First-principles data

Task: estimate the HSE06+D3(BJ) result for an isolated sheet of Ag<sub>2</sub>TeCl<sub>6</sub> (No. 148) (2L).
Answer: ionization potential (IP) 7.77 eV

Task: estimate the PET-MAD-S 1.6 (machine-learned potential) result for a (10-10)-oriented surface of cesium hexafluoroplatinate(IV) (Cs<sub>2</sub>PtF<sub>6</sub>) (No. 164) (thickness t = 10.7 Å).
Answer: surface energy γ 0.23 J/m²

Task: estimate the r2SCAN meta-GGA result for a neutral Pt-on-Ga antisite (site 1 of 3) in Sr2PtPd3Ga4 (P-4m2) (30-atom cell).
Answer: density of electronic states g(E) within roughly 0.4 eV on either side of the Fermi level 0.461 states/eV per atom

Q: What does optB88-vdW give for the InAuPdLa(11-20) surface (No. 160) (thickness t = 4.7 Å)?
A: The E<sub>vac</sub> − E<sub>F</sub> is 2.97 eV.